Computed values

Q: What does PBEsol ΔSCF on r2SCAN geometries give for a Ta atom (bonded to 6 N at 2.02 to 2.44 Å and 2 Ta at 2.72 to 2.76 Å; 2.0 Å into the electrode from the electrode's outer plane) in a stack of m-HfO2(001) between two TaN(001) contacts (remark: atoms' shifts narrowly missed their lab check; one small model of the interface; the stack has a lower, rebuilt form)?
A: The Ta 4f core-level shift relative to the free TaF5 molecule (solid BE from E_F, molecular BE from E_vac) is -11.69 eV, the Ta 4f core-level shift (CLS) with respect to the mean line inside the electrode is -0.19 eV, the initial-state Ta 4f binding-energy shift with respect to the average line position in the electrode interior is -0.26 eV and the final-state (screening) contribution to the Ta 4f binding-energy shift, referenced to the electrode-interior average is 0.07 eV.